DFT results

Cu₄NaO₁₆Rh₈ in P-6m2; DFT (r2SCAN); V/N 12.6 Å³/atom
As₂GaIn in Pna2₁, (210) surface plane; r2SCAN+rVV10; surface energy σ 0.69 J m-2
Al₃N₄V in P6₃/mmc; DFT (r2SCAN); V/N 8.3 Å³/atom
Ca₃SSeTe in Imm2; hybrid DFT (HSE06); calculated bandgap energy 2.45 eV
Ag₂Hg₂Pd₅Y in Cmmm, (010) surface plane; DFT (r2SCAN); electron work function 4.21 eV
Ga₃PtRu₂ in Cmmm, (100) surface plane; DFT (r2SCAN); electron work function 4.85 eV
In2SnS in I-42d; HSE06+D3; calculated direct gap Eg^dir 0.45 eV; calculated Eg (with SOC) 0.36 eV; calculated density 5.33 g/cm3; energy above the convex hull of competing phases 118 meV atom⁻¹
Al4B6O15 in R3; r2SCAN+rVV10; energy above the convex hull of competing phases 30 meV atom⁻¹; cohesive energy 6.69 eV/atom
Zr10Rh9Bi10 in C222; DFT (r2SCAN); V/N 22.4 Å³/atom
MoPtSi in Pnma; DFT (r2SCAN); magnetic moment 0.00 Bohr magnetons per atom
Ge₂O₉TiZn₃ in P-3; r2SCAN+rVV10; calculated density 5.93 g/cm3; energy above the convex hull of competing phases 34 meV atom⁻¹; cohesive energy 4.99 eV/atom
Ni2Pd4AgAu3 in C2/m; DFT (r2SCAN) (remark: the magnetic order is undecided); magnetic moment 0.29 Bohr magnetons per atom